{"compound": "bare (10-10)-oriented β-Si₃N₄ surface", "system": "Si atom (bonded to 2 H and 2 Cl) of intact adsorbed SiH2Cl2, coverage 0.76 per nm²", "method": "r2SCAN on r2SCAN+rVV10 geometries", "remark": "at best metastable, as a reacted form is lower", "Bader charge on Si in the ground state [e]": 2.62, "atoms-in-molecules (AIM) charge on Si with the core vacancy present and its charge counted [e]": 1.70, "Bader electrons gained by the adsorbate upon core-hole creation (overestimates the charge transfer)": 0.30}
{"compound": "wurtzite AlN", "space_group": "P63mc", "system": "Li on Al's site next to Si on Al's site, charge -1, atom: Si with 4 N at 1.70 to 1.80 Å, part of the defect", "method": "r²SCAN", "ground-state Bader charge of Si [e]": 3.02}
{"compound": "clean TiN(100) slab", "system": "Si atom (bonded to 3 H and N, and to N of the surface) of intact adsorbed SiH3(NMe2), coverage 0.86 per nm²", "method": "r2SCAN on r2SCAN+rVV10 geometries", "Bader charge on Si in the ground state [e]": 2.83, "atoms-in-molecules (AIM) charge on Si with the core vacancy present and its charge counted [e]": 2.08, "Bader electrons gained by the adsorbate upon core-hole creation (overestimates the charge transfer)": 0.75}
{"compound": "pristine C54 TiSi₂(001)", "system": "surface Si atom (bonded to Si and 4 Ti, and to Ti of the adsorbate; level with the adsorbate-free surface's top heavy atom) beside reacted Ti(NEtMe)4 (split into C9H24N3Ti (on Si and Ti) and C3H8N (on Ti)), coverage 0.64 per nm²", "method": "r2SCAN on r2SCAN+rVV10 geometries", "remark": "the thin slab distorts; the surface is metastable, as it has a lower form; other products may be lower", "Bader charge on Si in the ground state [e]": -0.81, "atoms-in-molecules (AIM) charge on Si with the core vacancy present and its charge counted [e]": -1.25}
{"compound": "dried amorphous SiO2, with strained, exposed Si and 1.4 free OH per nm²", "system": "surface Si atom (bonded to 4 O, and to N of the adsorbate; 1.4 Å below the adsorbate-free surface's top heavy atom) beside intact adsorbed Sn(NMe2)4, coverage 0.69 per nm²", "method": "r2SCAN on r2SCAN+rVV10 geometries", "remark": "one small patch, and a learned potential made the glass; the surface is metastable, as it has a lower form", "Bader charge on Si in the ground state [e]": 3.20, "atoms-in-molecules (AIM) charge on Si with the core vacancy present and its charge counted [e]": 3.23}
{"compound": "clean Cu(100) surface", "system": "Si atom (in ClH2Si; bonded to 2 H and Cl, and to 4 Cu of the surface) of the adsorbed product of the step SiH2Cl2 → SiH2Cl* + Cl*, coverage 0.99 per nm²", "method": "r2SCAN on r2SCAN+rVV10 geometries", "remark": "the product may have lower forms", "Bader charge on Si in the ground state [e]": 1.70, "atoms-in-molecules (AIM) charge on Si with the core vacancy present and its charge counted [e]": 0.74, "Bader electrons gained by the adsorbate upon core-hole creation (overestimates the charge transfer)": 1.08}
{"compound": "4H-SiC", "space_group": "P63mc", "system": "interstitial Au, 4H polytype, charge -1, on the Si site with 4 C at 1.88 to 1.89 Å", "method": "r²SCAN", "Bader charge on a single Si atom at 1.1 Å from the defect centre [e]": 1.69, "mean Bader charge per atom for 2 C atoms lying 1.9 Å from the defect center [e]": -2.69, "Bader charge on a single C atom at 2.7 Å from the defect centre [e]": -2.40, "Bader charge on a single C atom at 2.8 Å from the defect centre [e]": -2.39, "mean Bader charge per atom for 4 Si atoms lying 2.8 Å from the defect center [e]": 2.72, "partial charge q from Bader analysis of one C atom 2.9 Å away from the defect center, the lower in signed value of 2 types there [e]": -2.82}
{"compound": "clean Si-Co-Si trilayer-terminated CoSi₂(111)", "system": "surface Si atom (bonded to 3 Co and 2 Si, and to N of the adsorbate; 0.1 Å above the adsorbate-free surface's top heavy atom; one of 3 alike) beside intact adsorbed ZrCp(NMe2)3, coverage 0.91 per nm²", "method": "r2SCAN on r2SCAN+rVV10 geometries", "remark": "partly dissociated, with a bond stretched by over 18%", "Bader charge on Si in the ground state [e]": 0.92, "atoms-in-molecules (AIM) charge on Si with the core vacancy present and its charge counted [e]": 0.07}